Calculated properties

At the r2SCAN level, trigonal Ti2Ge (#157) shows a density of states within about 0.4 eV of the Fermi level of 0.642 states/eV per atom. At the r2SCAN level, tetragonal Ti2CoAl2 (#107) shows a density of states within about 0.4 eV of the Fermi level of 0.749 states/eV per atom. According to mBEEF, TiMoSn (I4/mmm) has a density of states within about 0.4 eV of the Fermi level of 0.798 states/eV per atom. At the r²SCAN+rVV10 level, CuAl2-type Ta2Ni shows a density of states within about 0.4 eV of the Fermi level of 0.834 states/eV per atom. At the PBEsol level, a Ga_Pt center in trigonal Pt2NiCu9 (#164) (1 in 6) shows a density of states within about 0.4 eV of the Fermi level of 0.437 states/eV per atom. According to HSE06, an In_Al center in orthorhombic Ni4AlGe (#26) (1 in 4) has a density of states within about 0.4 eV of the Fermi level of 0.292 states/eV per atom. According to PBEsol, cubic MgHfCuZn (#216) has a density of states within about 0.4 eV of the Fermi level of 0.356 states/eV per atom. According to LDA, monoclinic Sr2IrPtGa4 (#6) has a density of states within about 0.4 eV of the Fermi level of 0.471 states/eV per atom. According to HSE06, an In_Pd center in rhombohedral PtPd3Al3Ge (#146) (1 in 12) has a density of states within about 0.4 eV of the Fermi level of 0.254 states/eV per atom. At the SG4 level, orthorhombic Y4CoCu3 (#25) shows a density of states within about 0.4 eV of the Fermi level of 0.854 states/eV per atom. At the WC level, BaZn2Al (R3m) shows a density of states within about 0.4 eV of the Fermi level of 0.630 states/eV per atom. According to r2SCAN, rhombohedral Y2Co17 (#166) has a density of states within about 0.4 eV of the Fermi level of 0.935 states/eV per atom, a spin polarisation near the Fermi level of -68.45 % and a largest spin moment on one atom of 1.954 μB. According to AM05, C54 TiSi2 (#70) has a density of states within about 0.4 eV of the Fermi level of 0.356 states/eV per atom. According to LDA, a Zn_Mg center in tetragonal MgGa2 (#139) (1 in 9) has a density of states within about 0.4 eV of the Fermi level of 0.382 states/eV per atom. According to r²SCAN+D3(BJ), a neutral V_Hf center (next to 6 S) in trigonal Hf2NbS3Te3 (#156) (36-atom cell) has a density of states within about 0.4 eV of the Fermi level of 0.561 states/eV per atom. At the PBEsol level, orthorhombic Ag2GeSSe2 (#36) shows a density of states within about 0.4 eV of the Fermi level of 0.114 states/eV per atom. According to r2SCAN, a neutral Cu_Ga center (5-fold site) in tetragonal Y2Pd4CuGa3 (#115) (40-atom cell) has a density of states within about 0.4 eV of the Fermi level of 0.482 states/eV per atom. At the optB88-vdW level, orthorhombic Ir6Zn3Al2Ga (#65) shows a density of states within about 0.4 eV of the Fermi level of 0.278 states/eV per atom. At the HSE06 level, a Sn_In center (4-fold site) in cubic CaIn5O8 (#216) (1 in 20) shows a density of states within about 0.4 eV of the Fermi level of 0.071 states/eV per atom. According to LDA, a neutral Ni_Al center (site 4 of 6) in orthorhombic Ti4NiAgAl6 (#44) (24-atom cell) has a density of states within about 0.4 eV of the Fermi level of 0.764 states/eV per atom. According to SG4, a neutral Au_i center in triclinic LaAu9Zn3 (#2) (26-atom cell) has a density of states within about 0.4 eV of the Fermi level of 0.342 states/eV per atom. At the r2SCAN level, monoclinic Zr5C3Sn2 (#12) shows a density of states within about 0.4 eV of the Fermi level of 0.288 states/eV per atom. At the r2SCAN level, PtNi2CuAl4 (Pmmm) shows a density of states within about 0.4 eV of the Fermi level of 0.308 states/eV per atom. At the PBEsol level, rhombohedral La2Co3Ir (#166) shows a density of states within about 0.4 eV of the Fermi level of 1.398 states/eV per atom, a shear modulus (Hill average) of 39.00 GPa, a Young's modulus (Hill average) of 107.5 GPa, a highest zone-centre vibration of the computed cell of 222.5 cm⁻¹, an energy of mixing from LaIr2 and LaCo2 in the Fd-3m structure of -20.84 meV/atom and a Poisson's ratio (Hill average) of 0.379. According to r²SCAN+SOC, a neutral V vacancy (site 2 of 4) in Hf3V8Mo (Cm) (36-atom cell) has a density of states within about 0.4 eV of the Fermi level of 1.323 states/eV per atom. At the PBEsol level, a neutral In_Ge center in trigonal Sr3AuIn3Ge2 (#157) (27-atom cell) shows a density of states within about 0.4 eV of the Fermi level of 0.334 states/eV per atom. According to PBEsol, a Fe_Al center in B2 CoAl (#221) (1 in 16) has a density of states within about 0.4 eV of the Fermi level of 0.547 states/eV per atom, a spin polarisation near the Fermi level of 3.78 %, a net spin moment of the cell of 5.518 μB and a largest spin moment on one atom of 2.737 μB. At the r2SCAN level, FrPbSb (C2/m) shows a density of states within about 0.4 eV of the Fermi level of 0.180 states/eV per atom. At the HSE06 level, a neutral Vac_V center in tetragonal VAu (#129) (32-atom cell) shows a density of states within about 0.4 eV of the Fermi level of 0.615 states/eV per atom. According to BLYP, a Zr_Y center in orthorhombic YCu4 (#69) (1 in 6) has a density of states within about 0.4 eV of the Fermi level of 0.461 states/eV per atom. At the N12 level, trigonal Ca3AuSn3Ge2 (#157) shows a density of states within about 0.4 eV of the Fermi level of 0.415 states/eV per atom. According to HSE06, a neutral Au_Se center in monoclinic AuTeSe (#13) (24-atom cell) has a density of states within about 0.4 eV of the Fermi level of 0.208 states/eV per atom.